Simulation summary

r²SCAN predicts that BaMg2P2O8 (P-3, no. 147) (-1% isotropic strain within the (0001) plane) (remark: doubtful) has a reciprocal of the direction-averaged inverse hole effective mass of 8.610 m_0.
mTASK gives CH7P7O4 (Pc, no. 7) (remark: doubtful) a reciprocal of the direction-averaged inverse hole effective mass of 4.560 m_0.
PBEsol+D3(BJ) predicts that silver tetracyanoborate (P-43m, no. 215) (remark: doubtful) has a reciprocal of the direction-averaged inverse hole effective mass of 3.718 m_0.
PBEsol predicts that indium aluminum phosphide (InAlP2) (P3m1, no. 156) (cell parameters taken from InAlAs2) has a reciprocal of the direction-averaged inverse hole effective mass of 0.215 m_0.